DFT results

amorphous In-Ga-Zn-O (In:Ga:Zn = 10:1:1), In atom (bonded to 4 O; 3.83 Å from the defect) at interstitial H (charge +1; as a hydroxyl; nearest metals Zn at 2.2 Å, In at 2.6 Å, In at 2.7 Å, In at 2.8 Å and In at 2.9 Å) by r2SCAN (remark: not checked against measurements; a learned potential made the glass; without the cell's charged background, about 0.2 eV higher per unit of positive charge; with the core hole its sign may differ) -> initial-state In 1s core-level binding energy shift relative to the In average in the defect-free film 0.15 eV, In 1s binding energy shift in the initial-state approximation, relative to the same atom without the defect 0.10 eV
amorphous InGaZnO4 with a low mass density of 5.24 g cm⁻³, In atom (bonded to 5 O; to 6 O without the defect; 2.87 Å from the defect) at an O vacancy holding one H (charge -1; as H on metal; the missing O was bonded to 2 In and 1 Ga; nearest metals In at 1.6 Å, In at 2.0 Å, In at 2.9 Å, In at 3.5 Å and Ga at 3.5 Å) by r2SCAN (remark: not checked against measurements; a learned potential made the glass; metals trap two of the electrons, and in HSE06 such forms are almost never as stable as charge +1; without the cell's charged background, about 0.2 eV higher per unit of positive charge; with the core hole its sign may differ) -> initial-state In 1s core-level binding energy shift relative to the In average in the defect-free film 0.56 eV, In 1s binding energy shift in the initial-state approximation, relative to the same atom without the defect 0.55 eV
amorphous In2O3, In atom (bonded to 6 O; 3.76 Å from the defect) at interstitial H (charge -1; as H on metal; nearest metals In at 1.9 Å, In at 2.0 Å, In at 2.9 Å, In at 3.1 Å and In at 3.1 Å) by r2SCAN (remark: not checked against measurements; a learned potential made the glass; usually not the lowest form at this charge; without the cell's charged background, about 0.2 eV higher per unit of positive charge; with the core hole its sign may differ) -> initial-state In 1s core-level binding energy shift relative to the In average in the defect-free film -0.16 eV, In 1s binding energy shift in the initial-state approximation, relative to the same atom without the defect 0.01 eV
amorphous In-Ga-Zn oxide (In:Ga:Zn = 5:1:3), In atom (bonded to 5 O; 3.70 Å from the defect) at an O vacancy holding two H (charge +2; as one H on metal and a hydroxyl; the missing O was bonded to 3 In and 1 Ga; nearest metals Ga at 1.8 Å, In at 2.3 Å, In at 2.3 Å, In at 2.3 Å and In at 3.5 Å) by r2SCAN (remark: not checked against measurements; a learned potential made the glass; without the cell's charged background, about 0.2 eV higher per unit of positive charge; with the core hole its sign may differ) -> initial-state In 1s core-level binding energy shift relative to the In average in the defect-free film -0.12 eV, In 1s binding energy shift in the initial-state approximation, relative to the same atom without the defect -0.04 eV
amorphous In-Ga-Zn oxide (In:Ga:Zn = 2:1:1), In atom (neighbours O at 2.10, 2.15, 2.19, 2.38 and 2.56 Å; H at 1.90 Å; nearest metal In at 3.02 Å; 1.9 Å from the defect) at interstitial H (charge -1; as H on metal; nearest metals In at 1.9 Å, In at 2.0 Å, Ga at 3.2 Å, Ga at 3.3 Å and In at 3.3 Å) by r2SCAN (remark: not checked against measurements; a learned potential made the glass; usually not the lowest form at this charge; without the cell's charged background, about 0.2 eV higher per unit of positive charge; with the core hole its sign may differ) -> initial-state In 1s core-level binding energy shift relative to the In average in the defect-free film 0.39 eV, In 1s binding energy shift in the initial-state approximation, relative to the same atom without the defect -0.10 eV
amorphous In-Ga oxide (In:Ga = 3:1), In atom (bonded to 5 O; 3.64 Å from the defect) at an O vacancy holding one H (charge -1; as H on metal; the missing O was bonded to 3 In and 1 Ga; nearest metals In at 2.1 Å, Ga at 2.2 Å, In at 2.5 Å, In at 2.7 Å and In at 3.7 Å) by r2SCAN (remark: not checked against measurements; a learned potential made the glass; it may ionize in a larger cell; metals trap two of the electrons, and in HSE06 such forms are almost never as stable as charge +1; without the cell's charged background, about 0.2 eV higher per unit of positive charge; with the core hole its sign may differ) -> initial-state In 1s core-level binding energy shift relative to the In average in the defect-free film 0.33 eV, In 1s binding energy shift in the initial-state approximation, relative to the same atom without the defect -0.30 eV
amorphous ternary oxide containing indium and zinc in a mole ratio of 1 to 2, In atom (bonded to 6 O; 2.55 Å from the defect) at interstitial H (charge -1; as a hydroxyl; nearest metals Zn at 2.4 Å, Zn at 2.5 Å, In at 2.6 Å, In at 2.6 Å and In at 2.8 Å) by r2SCAN (remark: not checked against measurements; a learned potential made the glass; it may ionize in a larger cell; metals trap two of the electrons, and in HSE06 such forms are almost never as stable as charge +1; includes a lasting rearrangement of the glass; without the cell's charged background, about 0.2 eV higher per unit of positive charge; with the core hole its sign may differ) -> initial-state In 1s core-level binding energy shift relative to the In average in the defect-free film 0.34 eV, In 1s binding energy shift in the initial-state approximation, relative to the same atom without the defect 0.07 eV
amorphous In-Ga-Zn-O (In:Ga:Zn = 2:1:2), In atom (bonded to 5 O; to 6 O without the defect; 2.50 Å from the defect) at an O vacancy (charge 0; the missing O was bonded to 3 In and 1 Ga; nearest metals Ga at 1.8 Å, In at 2.0 Å, In at 2.4 Å, In at 2.5 Å and Ga at 3.5 Å) by r2SCAN (remark: not checked against measurements; a learned potential made the glass; with the core hole its sign may differ) -> initial-state In 1s core-level binding energy shift relative to the In average in the defect-free film 0.09 eV, In 1s binding energy shift in the initial-state approximation, relative to the same atom without the defect 0.16 eV
amorphous In-Ga oxide (In:Ga = 2:1), In atom (bonded to 5 O; to 6 O without the defect; 2.71 Å from the defect) at an O vacancy (charge +2; the missing O was bonded to 3 In and 1 Ga; nearest metals In at 2.1 Å, Ga at 2.1 Å, In at 2.4 Å, In at 2.7 Å and Ga at 3.1 Å) by r2SCAN (remark: not checked against measurements; a learned potential made the glass; without the cell's charged background, about 0.2 eV higher per unit of positive charge; with the core hole its sign may differ) -> initial-state In 1s core-level binding energy shift relative to the In average in the defect-free film 0.47 eV, In 1s binding energy shift in the initial-state approximation, relative to the same atom without the defect 0.46 eV
amorphous In-Ga-Zn-O (In:Ga:Zn = 3:1:2), In atom (bonded to 5 O; 2.53 Å from the defect) at interstitial H (charge +1; as a hydroxyl; nearest metals Zn at 2.4 Å, In at 2.5 Å, Ga at 2.6 Å, Ga at 2.9 Å and In at 2.9 Å) by r2SCAN (remark: not checked against measurements; a learned potential made the glass; includes a lasting rearrangement of the glass; without the cell's charged background, about 0.2 eV higher per unit of positive charge; with the core hole its sign may differ) -> initial-state In 1s core-level binding energy shift relative to the In average in the defect-free film 0.10 eV, In 1s binding energy shift in the initial-state approximation, relative to the same atom without the defect 0.09 eV
amorphous In-Ga-Zn oxide (In:Ga:Zn = 1:4:1), In atom (bonded to 5 O; to 6 O without the defect; 2.55 Å from the defect) at an O vacancy (charge 0; the missing O was bonded to 1 In and 2 Ga; nearest metals Ga at 1.3 Å, Ga at 1.7 Å, In at 2.5 Å, Ga at 3.1 Å and Ga at 3.4 Å) by r2SCAN (remark: not checked against measurements; a learned potential made the glass; with the core hole its sign may differ) -> initial-state In 1s core-level binding energy shift relative to the In average in the defect-free film 0.09 eV, In 1s binding energy shift in the initial-state approximation, relative to the same atom without the defect 0.36 eV
amorphous In-Ga-Zn oxide (In:Ga:Zn = 2:3:1), In atom (bonded to 6 O; 3.01 Å from the defect) at interstitial H (charge -1; as H on metal; nearest metals Zn at 1.6 Å, Ga at 1.9 Å, Zn at 2.3 Å, Ga at 2.8 Å and Ga at 3.0 Å) by r2SCAN (remark: not checked against measurements; a learned potential made the glass; usually not the lowest form at this charge; without the cell's charged background, about 0.2 eV higher per unit of positive charge; with the core hole its sign may differ) -> initial-state In 1s core-level binding energy shift relative to the In average in the defect-free film -0.22 eV, In 1s binding energy shift in the initial-state approximation, relative to the same atom without the defect 0.10 eV
amorphous In-Ga oxide (In:Ga = 1:1), In atom (bonded to 6 O; 3.73 Å from the defect) at an O vacancy holding one H (charge -1; as H on metal; the missing O was bonded to 1 In and 2 Ga; nearest metals Ga at 1.9 Å, Ga at 2.0 Å, In at 2.2 Å, In at 3.1 Å and Ga at 3.2 Å) by r2SCAN (remark: not checked against measurements; a learned potential made the glass; it may ionize in a larger cell; metals trap two of the electrons, and in HSE06 such forms are almost never as stable as charge +1; without the cell's charged background, about 0.2 eV higher per unit of positive charge; with the core hole its sign may differ) -> initial-state In 1s core-level binding energy shift relative to the In average in the defect-free film 0.15 eV, In 1s binding energy shift in the initial-state approximation, relative to the same atom without the defect -0.11 eV
amorphous In-Ga-Zn oxide (In:Ga:Zn = 1:1:4), In atom (bonded to 4 O; 3.52 Å from the defect) at an O vacancy (charge 0; the missing O was bonded to 1 In, 1 Ga and 1 Zn; nearest metals Ga at 1.4 Å, In at 1.8 Å, Zn at 2.5 Å, In at 3.5 Å and In at 3.5 Å) by r2SCAN (remark: not checked against measurements; a learned potential made the glass; with the core hole its sign may differ) -> initial-state In 1s core-level binding energy shift relative to the In average in the defect-free film 0.21 eV, In 1s binding energy shift in the initial-state approximation, relative to the same atom without the defect -0.12 eV
amorphous ternary oxide containing indium and zinc in a mole ratio of 1 to 3, In atom (bonded to 5 O; 2.20 Å from the defect) at an O vacancy (charge +2; the missing O was bonded to 2 In and 2 Zn; nearest metals In at 2.2 Å, Zn at 2.5 Å, Zn at 2.5 Å, In at 2.7 Å and In at 3.2 Å) by r2SCAN (remark: not checked against measurements; a learned potential made the glass; without the cell's charged background, about 0.2 eV higher per unit of positive charge; with the core hole its sign may differ) -> initial-state In 1s core-level binding energy shift relative to the In average in the defect-free film 0.30 eV, In 1s binding energy shift in the initial-state approximation, relative to the same atom without the defect 0.17 eV
amorphous In-Ga-Zn-O (In:Ga:Zn = 2:1:3), In atom (bonded to 6 O; 3.96 Å from the defect) at interstitial H (charge -1; as H on metal; nearest metals Zn at 1.6 Å, Zn at 1.7 Å, In at 2.9 Å, In at 3.1 Å and Zn at 3.3 Å) by r2SCAN (remark: not checked against measurements; a learned potential made the glass; usually not the lowest form at this charge; without the cell's charged background, about 0.2 eV higher per unit of positive charge; with the core hole its sign may differ) -> initial-state In 1s core-level binding energy shift relative to the In average in the defect-free film 0.03 eV, In 1s binding energy shift in the initial-state approximation, relative to the same atom without the defect -0.25 eV
amorphous In-Ga-Zn-O (In:Ga:Zn = 4:1:1), In atom (bonded to 5 O and 1 H; to 6 O without the defect; 1.96 Å from the defect) at an O vacancy holding one H (charge +1; as H on metal; the missing O was bonded to 3 In and 1 Ga; nearest metals In at 2.2 Å, In at 2.3 Å, Zn at 2.8 Å, In at 2.8 Å and Ga at 3.3 Å) by r2SCAN (remark: not checked against measurements; a learned potential made the glass; without the cell's charged background, about 0.2 eV higher per unit of positive charge; with the core hole its sign may differ) -> initial-state In 1s core-level binding energy shift relative to the In average in the defect-free film 0.10 eV, In 1s binding energy shift in the initial-state approximation, relative to the same atom without the defect 0.33 eV
amorphous In-Ga-Zn-O (In:Ga:Zn = 5:1:6), In atom (neighbours O at 2.04, 2.09, 2.09 and 2.12 Å; nearest metal Zn at 3.02 Å; 2.4 Å from the defect) at an O vacancy (charge +2; the missing O was bonded to 2 In and 2 Zn; nearest metals Zn at 2.0 Å, Zn at 2.4 Å, In at 2.4 Å, In at 2.7 Å and Zn at 3.0 Å) by r2SCAN (remark: not checked against measurements; a learned potential made the glass; without the cell's charged background, about 0.2 eV higher per unit of positive charge; with the core hole its sign may differ) -> initial-state In 1s core-level binding energy shift relative to the In average in the defect-free film 0.60 eV, In 1s binding energy shift in the initial-state approximation, relative to the same atom without the defect 0.78 eV
amorphous In-Ga-Zn-O (In:Ga:Zn = 3:1:1), In atom (bonded to 6 O; 3.52 Å from the defect) at interstitial H (charge -1; as a hydroxyl; nearest metals In at 2.5 Å, Zn at 2.7 Å, In at 2.7 Å, In at 2.8 Å and Zn at 3.1 Å) by r2SCAN (remark: not checked against measurements; a learned potential made the glass; it may ionize in a larger cell; metals trap two of the electrons, and in HSE06 such forms are almost never as stable as charge +1; without the cell's charged background, about 0.2 eV higher per unit of positive charge; with the core hole its sign may differ) -> initial-state In 1s core-level binding energy shift relative to the In average in the defect-free film -0.29 eV, In 1s binding energy shift in the initial-state approximation, relative to the same atom without the defect -0.01 eV
amorphous In-Ga-Zn-O (In:Ga:Zn = 4:2:3), In atom (bonded to 5 O and 1 H; to 6 O without the defect; 2.26 Å from the defect) at an O vacancy holding one H (charge +1; as H on metal; the missing O was bonded to 3 In and 1 Zn; nearest metals In at 2.1 Å, In at 2.3 Å, Zn at 2.3 Å, In at 2.4 Å and Zn at 3.2 Å) by r2SCAN (remark: not checked against measurements; a learned potential made the glass; without the cell's charged background, about 0.2 eV higher per unit of positive charge; with the core hole its sign may differ) -> initial-state In 1s core-level binding energy shift relative to the In average in the defect-free film 0.15 eV, In 1s binding energy shift in the initial-state approximation, relative to the same atom without the defect 0.47 eV
amorphous In-Ga-Zn-O (In:Ga:Zn = 1:2:1), In atom (bonded to 6 O; 3.68 Å from the defect) at an O vacancy (charge 0; the missing O was bonded to 3 Ga; nearest metals Ga at 1.6 Å, Ga at 1.8 Å, Ga at 2.4 Å, Zn at 2.7 Å and Ga at 3.5 Å) by r2SCAN (remark: not checked against measurements; a learned potential made the glass; with the core hole its sign may differ) -> initial-state In 1s core-level binding energy shift relative to the In average in the defect-free film 0.14 eV, In 1s binding energy shift in the initial-state approximation, relative to the same atom without the defect 0.03 eV
amorphous In-Ga-Zn-O (In:Ga:Zn = 1:1:2), In atom (with a share of the trapped electrons; neighbours O at 2.13, 2.18, 2.22 and 2.25 Å; nearest metal Ga at 2.86 Å; 1.76 Å from the defect) at an O vacancy (charge 0; the missing O was bonded to 1 In, 1 Ga and 1 Zn; nearest metals Ga at 1.4 Å, In at 1.8 Å, Zn at 2.4 Å, Zn at 3.2 Å and Zn at 3.3 Å) by r2SCAN (remark: not checked against measurements; a learned potential made the glass; with the core hole its sign may differ) -> initial-state In 1s core-level binding energy shift relative to the In average in the defect-free film 0.38 eV, In 1s binding energy shift in the initial-state approximation, relative to the same atom without the defect 0.43 eV